Calculations on baddeleyite-type TaNO (+1.5% uniaxial strain along [100], other dimensions held) with DFT-PBE (remark: doubtful) yield a harmonic average of the effective mass of holes over crystal directions of 1.172 m0. Calculations on hexagonal ordered W0.75Mo0.25Se2 in No. 187 (at 2 GPa) with GFN1-xTB (tight binding) yield a harmonic average of the effective mass of holes over crystal directions of 0.699 m0. With WC, we obtain for hexagonal magnesium sulfide in No. 186 a harmonic average of the effective mass of holes over crystal directions of 0.734 m0. With DFT-PBE, we obtain for β-zinc pyrovanadate (at 1.5 GPa) a harmonic average of the effective mass of holes over crystal directions of 2.073 m0. With DFT-PBE, we obtain for monoclinic ordered Si0.25Ge0.75O2 in No. 5 a harmonic average of the effective mass of holes over crystal directions of 2.829 m0. Calculations on cubic PbCs2GeI6 in No. 225 with DFT-PBEsol yield a harmonic average of the effective mass of holes over crystal directions of 0.072 m0, a VRH shear modulus G of 9.35 GPa, an E_VRH of 24.16 GPa, a C11 of 46.59 GPa and a C12 of 5.76 GPa. With SCAN, we obtain for tetragonal SnZnLi2S4 in No. 82 a harmonic average of the effective mass of holes over crystal directions of 0.638 m0. Calculations on monoclinic ordered Hf0.5Zr0.5GeO4 in No. 6 with DFT-PBE yield a harmonic average of the effective mass of holes over crystal directions of 2.812 m0. With TPSS, we obtain for a sheet of CdInAlSe4 a harmonic average of the effective mass of holes over crystal directions of 0.585 m0. Calculations on tetragonal Sn4PbS5 in No. 139 with vdW-DF (remark: doubtful: the gap is so narrow that the bands may be inverted) yield a harmonic average of the effective mass of holes over crystal directions of 0.110 m0. Calculations on natrite (sodium carbonate) with DFT-PBE (remark: doubtful) yield a harmonic average of the effective mass of holes over crystal directions of 3.134 m0. With DFT-PBE, we obtain for rhombohedral yttrium orthoaluminate in No. 155 (remark: doubtful) a harmonic average of the effective mass of holes over crystal directions of 1.721 m0. With DFT-PBEsol, we obtain for orthorhombic Ti2SnBaO7 in No. 74 a harmonic average of the effective mass of holes over crystal directions of 0.624 m0. Calculations on hexagonal ordered Sn0.5Si0.5C in No. 186 (+1.5% uniaxial strain along [11-20], other dimensions held) with DFT-PBEsol yield a harmonic average of the effective mass of holes over crystal directions of 0.493 m0, an E_strained − E_unstrained of 2.812 meV atom⁻¹ and a uniaxial stress σ (positive in tension) of 4.830 GPa. Calculations on rhombohedral SnTiCd2O6 in No. 146 with DFT-PBEsol yield a harmonic average of the effective mass of holes over crystal directions of 1.245 m0. With DFT (r2SCAN), we obtain for orthorhombic SnHfO4 in No. 51 (-4.5% biaxial strain in the (100) plane, other dimensions held) a harmonic average of the effective mass of holes over crystal directions of 3.678 m0, an E_strained − E_unstrained of 79.17 meV atom⁻¹ and an avg. in-plane stress (+ = tension) of -15.06 GPa.